1. CrB-type SrGe in Cmcm, (001) surface, ending in SrGe over SrGe: r2SCAN outer atoms move out from slab middle (Sr) 0.24 Å, outer atoms move out from slab middle (Ge) -0.02 Å
2. monoclinic HfO2 in P21/c, Ba on Hf's site next to a vacancy of O: PBE0 transition level above valence band (0/-1) 5.06 eV, transition level above valence band (-1/-2) 5.54 eV, transition level above valence band (-2/-3) 5.99 eV
3. K2CuF4 in Cmce, (110) surface, ending in F over KF: r2SCAN surface energy 0.41 J/m2
4. Ca$_{3}$Ni$_{4}$Si$_{4}$ (211) surface in I-43m, outermost layer NiSi (out of CaNiSi), subsurface 2 Ni: r2SCAN work function 3.96 eV